First-principles data

* ordered Hf0.5Zr0.5O2 (Pc, monoclinic), C(O)-Sc(Hf) associate, polar orthorhombic phase, Hf and Zr in alternate (001) planes, charge 0, spin 1/2, on the O site with 2 Hf and 1 Zr at a mean 2.11 Å, about C1 symmetry, nucleus: Zr with 6 O at 2.04 to 2.34 Å and 1 C at 2.36 Å, 2.36 Å from the atom with the most spin: DD-PBE0 on HSE06 geometries (remark: this charge is never the stable one) quadrupolar coupling constant of ⁹¹Zr -39.6 MHz, Voronoi atomic spin population ρ 0.070 electrons
* monoclinic zirconium dioxide, Se(O), charge +1, spin 1/2, on the O site with 3 Zr at a mean 2.09 Å, about C1 symmetry, nucleus: Zr with 6 O at 2.03 to 2.25 Å and 1 Se at 2.95 Å, 2.95 Å from the atom with the most spin: PBEsol on HSE06 geometries (remark: this charge is never the stable one) quadrupolar coupling constant of ⁹¹Zr -45.2 MHz, Voronoi atomic spin population ρ 0.029 electrons